DFT results

Calculations on the vacancy-Y pair (V<sub>O</sub>–Y<sub>Hf</sub>) in ferroelectric orthorhombic hafnium oxide (charge +2, spin 1/2, on the O site with 3 Hf at a mean 2.10 Å, about C1 symmetry, nucleus: O with 2 Hf at 2.11 to 2.13 Å, 1 O at 2.30 Å and 1 Y at 2.34 Å, with the most spin) with DD-PBE0 on HSE06 geometries (remark: the electron may be partly the host's own) yield an isotropic ¹⁷O hyperfine coupling a of -51.9 MHz, an axial ¹⁷O hyperfine coupling b (A∥ = a + 2b) of -89.3 MHz, a quadrupole coupling eQVzz/h of ¹⁷O of -9.33 MHz and a net spin on the atom (in its Voronoi cell) of 0.567 electrons.